DFT results

[r²SCAN] 4H-silicon carbide, (P_Si + N_i) complex, 4H structure, charge state +1, defect point group C1: nitrogen–carbon bond distance in the defect center = 1.364 Å, average P–C bond length over 3 bonds to the defect P = 1.773 Å, net integrated spin magnetization = 1 Bohr magnetons
[r²SCAN+rVV10] (101) surface of α-cristobalite SiO2 with a single-silanol density of 4.9 nm⁻², N atom (in C4H13MoN2O; bonded to 2 C and Mo; one of 2 alike) of the adsorbed product of the step O-Mo(NMe2)3* + H2O → O-Mo(NMe2)2(OH)* + HNMe2 (earlier: Mo(NMe2)4 binds at O-H and loses NMe2 as HNMe2), at a coverage of 0.61/nm² (remark: not fully relaxed in its magnetic state; the product may have lower forms): bond length d(N-C) = 1.46 Å, bond length d(N-Mo) = 1.91 Å, z − z(top heavy atom of the adsorbate-free surface) = 2.4 Å
[r²SCAN+rVV10] O-covered W(110) (0.50 ML, threefold sites, 2×1), N atom (in C6H18HfN3; bonded to 2 C and Hf; one of 2 alike) of the adsorbed product of the step Hf(NMe2)4 → Hf(NMe2)3* + NMe2*, at a coverage of 0.88/nm² (remark: the product may have lower forms): bond length d(N-C) = 1.45 Å, bond length d(N-Hf) = 2.04 Å, z − z(top heavy atom of the adsorbate-free surface) = 3.0 Å
[r²SCAN+rVV10] Ru(0001), with a full layer of H in fcc hollows, N atom (in a molecule with no bond to the surface; bonded to 2 C and Si) of intact adsorbed trimethyl(pyrrolidino)silane, coverage 0.99 per nm²: bond length d(N-C) = 1.47 Å, bond length d(N-Si) = 1.75 Å, z − z(top heavy atom of the adsorbate-free surface) = 3.8 Å